Computed values

With r²SCAN, we obtain for B_Ge or B_Si at the Si₀.₅Ge₀.₅/Si(110) interface (1.19×10¹⁴ per cm²) (remark: the alloy is an ordered stand-in) a segregation energy from bulk Si of -0.22 eV, an E_seg (relative to bulk Si₀.₅Ge₀.₅) of 0.08 eV and a partition energy ΔE_part (Si₀.₅Ge₀.₅ − Si) of -0.29 eV.
With HSE06, we obtain for (212)-oriented NiSi contact on (001)-oriented silicon, with nitrogen substituted for silicon at the interface (1.69×10¹⁴ per cm²) (remark: another sort of site lies lower; the contact is strongly strained; the reference site may not be converged; an idealized interface; the same calculation in r2SCAN failed its lab check) an E_seg (relative to bulk NiSi) of -3.10 eV.
Calculations on Se_Ge or Se_Si at the Si₀.₅Ge₀.₅/Si(001) interface (1.69×10¹⁴ per cm²) with r²SCAN (remark: the alloy is an ordered stand-in) yield a segregation energy from bulk Si of -0.01 eV, an E_seg (relative to bulk Si₀.₅Ge₀.₅) of -0.05 eV and a partition energy ΔE_part (Si₀.₅Ge₀.₅ − Si) of 0.04 eV.
With r²SCAN, we obtain for interfacial O interstitial in the C49-TiSi₂(010)/Si(001) contact (0.84×10¹⁴ per cm²) (remark: another sort of site lies lower; the contact is strongly strained; an idealized interface; this method failed its lab check) a segregation energy from bulk Si of -0.81 eV and a dopant energy at the interface minus that in bulk C49-TiSi₂ of -3.25 eV.
Calculations on Tl_Ge or Tl_Si at the Si₀.₇₅Ge₀.₂₅/Si(110) interface (0.6×10¹⁴ per cm²) with r²SCAN (remark: the alloy is an ordered stand-in) yield a segregation energy from bulk Si of -0.09 eV and an E_seg (relative to bulk Si₀.₇₅Ge₀.₂₅) of 0.02 eV.
Calculations on As in place of Si at the interface of SiO2 on Si(110), abrupt model (1.59×10¹⁴ per cm²) with r²SCAN (remark: a nearly equal site gives another shift; an idealized interface; this method failed its lab check) yield a segregation energy from bulk Si of 0.02 eV.
With r²SCAN, we obtain for HfN(111)/GaN(0001) contact with Zn_Ga at the interface (0.71×10¹⁴ per cm²) (remark: another sort of site lies lower; the reference site may not be converged; an idealized interface; this method failed its lab check on Si and Ge) an E_seg (relative to bulk GaN) of -0.45 eV.
Calculations on S in place of Si at the interface of Ti5Si3(0001) on Si(111) (1.95×10¹⁴ per cm²) with HSE06 (remark: another sort of site lies lower; the contact is strongly strained; a lone dopant may differ; an idealized interface; the same calculation in r2SCAN failed its lab check) yield an E_seg (relative to bulk Ti₅Si₃) of -1.57 eV.
With r²SCAN, we obtain for Cl interstitial at the abrupt Si(001)/SiO₂ interface (0.42×10¹⁴ per cm²) (remark: another sort of site lies lower; a nearly equal site gives another shift; an idealized interface; this method failed its lab check) a segregation energy from bulk Si of -1.68 eV.
Calculations on interstitial sodium at the interface between SiO₂ and Si(001), in a structural model that includes a dimer (1.69×10¹⁴ per cm²) with HSE06 (remark: an idealized interface; this method failed its lab check) yield a segregation energy from bulk Si of -2.88 eV.
Calculations on Sb in place of Si at the interface of CoSi2(001) on Si(001), sevenfold (1.69×10¹⁴ per cm²) with HSE06 (remark: a nearly equal site gives another shift; the contact is strongly strained; the reference site may not be converged; an idealized interface; the same calculation in r2SCAN failed its lab check) yield a segregation energy from bulk Si of -0.90 eV, an E_seg (relative to bulk CoSi₂) of -1.04 eV and a partition energy ΔE_part (CoSi₂ − Si) of 0.13 eV.
Calculations on (010)-oriented NiSi contact on (001)-oriented silicon, with bismuth substituted for silicon at the interface (1.69×10¹⁴ per cm²) with r²SCAN (remark: an idealized interface; this method failed its lab check) yield a segregation energy from bulk Si of -0.88 eV, an E_seg (relative to bulk NiSi) of -1.69 eV, a partition energy ΔE_part (NiSi − Si) of 0.82 eV and a ΔSBH for electrons (doped − undoped) of -0.18 eV.
With HSE06, we obtain for Bi_Ge or Bi_Si at the Si₀.₅Ge₀.₅/Si(111) interface (1.95×10¹⁴ per cm²) (remark: the alloy is an ordered stand-in) a segregation energy from bulk Si of -0.01 eV, an E_seg (relative to bulk Si₀.₅Ge₀.₅) of -0.07 eV and a partition energy ΔE_part (Si₀.₅Ge₀.₅ − Si) of 0.06 eV.
Calculations on P replacing Ge or Si at the interface between Ge and the Si(110) substrate (1.59×10¹⁴ per cm²) with HSE06 yield a segregation energy from bulk Si of 0.03 eV, a segregation energy from bulk Ge of -0.03 eV and a solute energy difference (germanium interior minus silicon interior) of 0.06 eV.
With r²SCAN, we obtain for interstitial F at the CoSi₂(001)/Si₀.₅Ge₀.₅(001) interface (0.81×10¹⁴ per cm²) (remark: another sort of site lies lower; the contact is strongly strained; an idealized interface; this method failed its lab check) an E_seg (relative to bulk Si₀.₅Ge₀.₅) of -0.94 eV and an E_seg (relative to bulk CoSi₂) of -2.21 eV.
With HSE06, we obtain for B in place of Ge at the interface of NiGe(101) on Ge(111) (1.79×10¹⁴ per cm²) (remark: an idealized interface; the same calculation in r2SCAN failed its lab check) a segregation energy from bulk Ge of -0.56 eV, an E_seg (relative to bulk NiGe) of -0.81 eV and a partition energy ΔE_part (NiGe − Ge) of 0.25 eV.
With r²SCAN, we obtain for interfacial Co occupying the Ti site in the C54-TiSi₂(311)/Si(111) contact (1.3×10¹⁴ per cm²) (remark: another sort of site lies lower; the contact is strongly strained; an idealized interface; this method failed its lab check) a difference in dopant formation energy, interface minus bulk C54-TiSi₂ of -1.66 eV.
With r²SCAN, we obtain for C in place of Si at the interface of Ti5Si3(10-11) on Si(001) (0.56×10¹⁴ per cm²) (remark: another sort of site lies lower; the contact is strongly strained; an idealized interface; this method failed its lab check) a segregation energy from bulk Si of -0.81 eV and an E_seg (relative to bulk Ti₅Si₃) of -0.96 eV.
With r²SCAN, we obtain for Ge in place of Si at the interface of Er3Si5(0001) on Si(111) (0.65×10¹⁴ per cm²) (remark: an idealized interface; this method failed its lab check) a segregation energy from bulk Si of -0.14 eV, an E_seg (relative to bulk Er₃Si₅) of -0.02 eV and a ΔSBH for electrons (doped − undoped) of 0.00 eV.
With r²SCAN, we obtain for S in place of Si at the interface of TiSi(101) on Si(001) (1.69×10¹⁴ per cm²) (remark: a nearly equal site gives another shift; a lone dopant may differ; an idealized interface; this method failed its lab check) a segregation energy from bulk Si of -1.92 eV, an E_seg (relative to bulk TiSi) of -0.38 eV, a partition energy ΔE_part (TiSi − Si) of -1.54 eV and a ΔSBH for electrons (doped − undoped) of 0.00 eV.
With r²SCAN, we obtain for (110)-oriented WSi₂ contact on (111)-oriented silicon, with selenium substituted for silicon at the interface (0.49×10¹⁴ per cm²) (remark: the contact is strongly strained; an idealized interface; this method failed its lab check) a segregation energy from bulk Si of -1.83 eV and an E_seg (relative to bulk WSi₂) of -2.96 eV.
With r²SCAN, we obtain for interfacial carbon impurity on silicon lattice sites, epitaxial NiSi₂(111) on Si(111), type B (1.95×10¹⁴ per cm²) (remark: another sort of site lies lower; a lone dopant may differ; an idealized interface; this method failed its lab check) a segregation energy from bulk Si of 0.02 eV, an E_seg (relative to bulk NiSi₂) of -2.16 eV, a partition energy ΔE_part (NiSi₂ − Si) of 2.18 eV and a ΔSBH for electrons (doped − undoped) of -0.01 eV.
Calculations on Al_Ge or Al_Si at the Si₀.₅Ge₀.₅/Si(111) interface (1.95×10¹⁴ per cm²) with HSE06 (remark: the alloy is an ordered stand-in) yield a segregation energy from bulk Si of -0.34 eV, an E_seg (relative to bulk Si₀.₅Ge₀.₅) of 0.03 eV and a partition energy ΔE_part (Si₀.₅Ge₀.₅ − Si) of -0.37 eV.
With r²SCAN, we obtain for interfacial Pt_Ni in NiSi₂(001)/Si(001) (0.84×10¹⁴ per cm²) (remark: an idealized interface; this method failed its lab check) an E_seg (relative to bulk NiSi₂) of -0.11 eV and a ΔSBH for electrons (doped − undoped) of -0.03 eV.
With HSE06, we obtain for the Ge/Si(111) heterojunction with Cu incorporated interstitially at the interface (1.95×10¹⁴ per cm²) (remark: another sort of site lies lower) a segregation energy from bulk Si of 0.01 eV, a segregation energy from bulk Ge of -0.44 eV and a solute energy difference (germanium interior minus silicon interior) of 0.45 eV.
With r²SCAN, we obtain for In in place of Si at the interface of MoSi2(110) on Si(001) (1.12×10¹⁴ per cm²) (remark: an idealized interface; this method failed its lab check) a segregation energy from bulk Si of -1.16 eV, an E_seg (relative to bulk MoSi₂) of -1.90 eV, a partition energy ΔE_part (MoSi₂ − Si) of 0.74 eV and a ΔSBH for electrons (doped − undoped) of -0.01 eV.
Calculations on Se segregated at the SiO₂/Si(001) interface on the Si site, graded interface model (0.42×10¹⁴ per cm²) with r²SCAN (remark: another sort of site lies lower; an idealized interface; this method failed its lab check) yield a segregation energy from bulk Si of -0.80 eV and a dopant-induced potential step at the SiO₂/Si interface (positive when SiO₂ bands rise relative to Si) of -0.01 eV.
Calculations on (010)-oriented HfSi₂ contact on (001)-oriented silicon, with arsenic substituted for silicon at the interface (1.69×10¹⁴ per cm²) with r²SCAN (remark: the contact is strongly strained; an idealized interface; this method failed its lab check) yield a segregation energy from bulk Si of -0.67 eV, an E_seg (relative to bulk HfSi₂) of 0.03 eV and a partition energy ΔE_part (HfSi₂ − Si) of -0.70 eV.
With r²SCAN, we obtain for interfacial S occupying an Ge-or-Si site in the NiSi₀.₅Ge₀.₅(010)/Si₀.₅Ge₀.₅(001) contact (1.62×10¹⁴ per cm²) (remark: a lone dopant may differ; an idealized interface; this method failed its lab check) an E_seg (relative to bulk Si₀.₅Ge₀.₅) of -1.56 eV, an E_seg (relative to bulk NiSi₀.₅Ge₀.₅) of -0.66 eV, a partitioning energy (bulk NiSi₀.₅Ge₀.₅ minus bulk Si₀.₅Ge₀.₅) of -0.90 eV and a ΔSBH for electrons (doped − undoped) of -0.02 eV.
Calculations on TiN(111)/GaN(10-10) contact with O_N at the interface (3.03×10¹⁴ per cm²) with HSE06 (remark: the contact is strongly strained; the reference site may not be converged; a lone dopant may differ; an idealized interface; the same calculation in r2SCAN failed its lab check on Si and Ge) yield an E_seg (relative to bulk GaN) of -2.81 eV, an E_seg (relative to bulk TiN) of -1.71 eV and a partitioning energy (bulk TiN minus bulk GaN) of -1.10 eV.
With r²SCAN, we obtain for Sn substituting for Ge or Si at the interface of Ge grown on Si₀.₂₅Ge₀.₇₅(001) (1.59×10¹⁴ per cm²) (remark: the alloy is an ordered stand-in) an E_seg (relative to bulk Si₀.₂₅Ge₀.₇₅) of -0.02 eV, a segregation energy from bulk Ge of -0.01 eV, a partitioning energy (bulk Ge minus bulk Si₀.₂₅Ge₀.₇₅) of -0.01 eV and a change in the band offsets of Ge relative to Si₀.₂₅Ge₀.₇₅ of 0.00 eV.
Calculations on (100)-oriented NiSi contact on (111)-oriented silicon, with tellurium substituted for silicon at the interface (1.3×10¹⁴ per cm²) with HSE06 (remark: the contact is strongly strained; the reference site may not be converged; an idealized interface; the same calculation in r2SCAN failed its lab check) yield a segregation energy from bulk Si of -1.81 eV, an E_seg (relative to bulk NiSi) of -1.22 eV and a partition energy ΔE_part (NiSi − Si) of -0.59 eV.